First-principles data

| Compound | Space group | Theory | Result |
|---|---|---|---|
| TcO2F3 | P-1, no. 2 | r2SCAN+rVV10 | elastic constant (C44) 10.1 GPa; elastic constant (C55) 7.2 GPa; elastic constant (C66) 5.0 GPa; elastic constant (C14) -1.5 GPa; elastic constant (C15) -0.4 GPa; elastic constant (C16) -3.3 GPa |
| MgRh2PdC | P4/mmm, no. 123 | DFT-r2SCAN | states at the Fermi level per eV per atom of its element (Rh 4d) 0.19; states at the Fermi level per eV per atom of its element (Pd 4d) 0.17; states at the Fermi level per eV per atom of its element (C 2p) 0.12 |